First-principles data

At the r2SCAN level, orthorhombic PdNiCuSn (No. 47) shows a lattice constant a of 3.764 Å, a lattice constant b of 3.777 Å, a lattice constant c of 3.989 Å, a density of 10.17 g/cm³, a mean distance to the nearest neighbour of 2.666 Å and a shortest distance from Cu to its first shell of neighbours of 2.666 Å.

Experimentally, unstrained RuAl2 (Fddd) has a density of 6.206 g/cm³ (X-ray). According to r2SCAN, tetragonal RuAl2 (No. 139) (uniaxially strained by -1% along [110]) has a lattice constant a of 3.107 Å, a lattice constant c of 8.471 Å, a density of 6.296 g/cm³, a mean distance to the nearest neighbour of 2.566 Å, a shortest distance from Ru to its first shell of neighbours of 2.566 Å and a longest distance from Ru to its first shell of neighbours of 3.107 Å.

Measurements on MgV2O4 (spinel, Fd-3m) find a density of 4.246 g/cm³ (X-ray density). At the r2SCAN level, tetragonal MgV2O4 (No. 141) shows a lattice constant a of 5.859 Å, a lattice constant c of 8.579 Å, a density of 4.289 g/cm³, a mean distance to the nearest neighbour of 1.966 Å, a shortest distance from O to its first shell of neighbours of 1.950 Å and a longest distance from O to its first shell of neighbours of 2.051 Å.

According to HSE06+D3, triclinic InBrI2 (No. 2) (P = 4 GPa) has a lattice constant a of 7.103 Å, a lattice constant b of 6.663 Å, a lattice constant c of 6.996 Å, a density of 5.755 g/cm³, a mean distance to the nearest neighbour of 2.630 Å and a mean distance from the In site to its 4 nearest neighbours of 2.694 Å.